DFT results

Compound; Symmetry; Functional; Remark; Result
β-BaHfP₂O₈; -; r2SCAN meta-GGA; without LO-TO splitting; highest-frequency Γ mode without LO–TO splitting 1212 cm^-1
Mg₂Cd₄SeS₃Te₂; P1; DFT (PBEsol); -; theoretical energy gap 0.99 eV